wurtzite GaN with Zn on 6.25% of the cation sites and Mo on 2.08% of the cation sites, stress-free, one quasi-random Ga44Zn3MoN48 cell, uniform polarization reversal through the layered hexagonal structure by r2SCAN+rVV10 (remark: this method missed its lab check; real films switch at far lower fields) -> intrinsic coercive field for forward switching, from the steepest slope of the energy path 35.5 MV/cm, homogeneous-switching coercive field from the path's steepest slope, backward 36.4 MV/cm